DFT results

Calculations on Ti on the Y site (Ti(Y)) in double perovskite Ba2YSbO6 (Fm-3m) (1 in every 4 substituted) with GAM yield a cell spin magnetic moment of 0.999 μB and a largest on-site spin moment of 0.902 μB.

With r²SCAN, we obtain for In substituting for Sn in Y2ZnSn (P-1) (1 in 8) an average DOS within approximately ±0.4 eV of the Fermi level of 0.848 states/eV per atom.

Calculations on Ag on the Mg site (Ag(Mg)) (9-fold site) in Mg2AuGa2 (C2/m) (1 in every 12 substituted) with SOGGA11 (remark: doubtful: it includes the strain energy of another functional's geometry) yield a substitution energy E_sub of 0.93 eV.

Calculations on Si substituting for Ga in Mo2Ga2C (P63/mmc) (1 in 16) with GGA-PBEsol (remark: doubtful) yield a substitution energy E_sub of -0.08 eV.

With r²SCAN, we obtain for Sn3BiTe4 (R-3m) an average DOS within approximately ±0.2 eV of the Fermi level of 0.545 states/eV per atom.

Calculations on Ga substituting for Al in V2Ir3Al (P4/mmm) (1 in 4) with r2SCAN+SOC yield an average DOS within approximately ±0.4 eV of the Fermi level of 0.761 states/eV per atom.

Calculations on As substituting for O (4-fold site) in orthorhombic LaYO3 (Pnma) (1 in 24) with AM05 yield a cell spin magnetic moment of 1 μB and a largest on-site spin moment of 0.534 μB.

With r2SCAN+D3(BJ)-ATM+SOC, we obtain for the (100) face of Sc5AsSe5 (C2/m) (thickness t = 5.7 Å) an E_vac − EF of 3.78 eV.

With MVS, we obtain for Bi on the Se site (Bi(Se)) in MgSe (P42/mnm) (1 in every 16 substituted) a cell spin magnetic moment of 0.997 μB and a largest on-site spin moment of 0.423 μB.

With HSE, we obtain for the (100) surface of SrTcO3 (C2/m) (18.2 Å film) a CBM depth below vacuum of 2.62 eV.

Calculations on Ga substituting for Pd in BaPdCl4 (Pbcn) (1 in 4) with r2SCANh (remark: doubtful) yield a calculated widest band gap in the vicinity of the Fermi level of 1.287 eV.

Calculations on W on the Si site (W(Si)) in pyrite-type SiN2 (1 in every 16 substituted) with r²SCAN yield a cell spin magnetic moment of 2 μB.

Calculations on neutral antisite S on the Cu sublattice (S(Cu)) in ZrCuGaS3 (Cmcm) (36-site supercell) with r²SCAN yield an average outward movement of the atoms coordinating the defect site of 0.596 Å and a greatest distance moved by any host atom of 1.317 Å.

With r²SCAN, we obtain for the (010) face of CoGa2Al6 (Immm) (thickness t = 11.9 Å) a mean NN distance of 2.420 Å, a separation of the film's two opposite outermost atomic planes of 11.45 Å and a shortest interatomic contact of 2.335 Å.

Calculations on neutral antisite I on the C sublattice (I(C)) in Ba2CN2I2 (C2/m) (28-site supercell) with LDA yield a calculated widest band gap in the vicinity of the Fermi level of 1.590 eV and a calculated ε(lowest unoccupied) − ε(highest occupied) of 0.374 eV.

Calculations on the (110) face of Al2GeTe (I-42d) (thickness t = 14.8 Å) with HSE yield a calculated electronic band gap of 1.00 eV.

With GGA-PBEsol, we obtain for the (110) face of ZrAg4 (I4/m) (thickness t = 13.9 Å) an E_vac − EF of 4.57 eV.

With r²SCAN, we obtain for a neutral vacancy on the Pt sublattice (V(Pt)) in Co2Pt (Pnma) (24-site supercell) an average outward movement of the atoms coordinating the defect site of -0.073 Å and a greatest distance moved by any host atom of 0.116 Å.

With r²SCAN, we obtain for Ag on the W site (Ag(W)) in delta-WN (1 in every 18 substituted) an a of 2.861 Å, a unit-cell parameter c of 2.916 Å, an average distance from the dopant site to its 6 nearest neighbors of 2.360 Å and a relative change in volume per atom of 1.495 %.

Calculations on Ag2CdSnS2Se2 (Fmm2) with SevenNet-l3i5 (machine-learned potential) yield a Hill shear modulus of 12.69 GPa, a VRH-averaged elastic modulus E of 34.88 GPa and a Poisson's ratio (Hill) of 0.374.

With r²SCAN, we obtain for CaRuCoAs2 (I-4m2) a calculated electronic band gap of 0.00 eV.

With LDA, we obtain for a two-dimensional structure of ZrSn4S10 (C2/m) (number of layers: 1) an electron band mass of 0.86 m0.

Calculations on the (010) surface of Zr3C2O (C2/m) (14.7 Å film) with HISS yield a calculated electronic band gap of 0.00 eV.

Calculations on La on the Ba site (La(Ba)) in Ba2WInO6 (Fm-3m) (1 in every 8 substituted) with r²SCAN yield a substitution energy E_sub of 0.55 eV.